Compound  Space group  Functional  Result
La<sub>8</sub>RuPd<sub>2</sub>C (lanthanum ruthenium palladium carbide)  P2/m  DFT-r2SCAN  zz component of the Ru electric-field-gradient tensor in its principal axis system 3.58 ×10²¹ V/m²; (V<sub>xx</sub> − V<sub>yy</sub>)/V<sub>zz</sub> at the Ru site 0.03; Ru NQCC (absolute value) 39.8 MHz; highest NQR transition frequency for Ru 11.9 MHz; zz component of the Pd electric-field-gradient tensor in its principal axis system -8.80 ×10²¹ V/m²; (V<sub>xx</sub> − V<sub>yy</sub>)/V<sub>zz</sub> at the Pd site 0.52
Ba3 O6 Rb1 Sb1  R-3c  DFT-HSE06  calculated band-gap energy 4.26 eV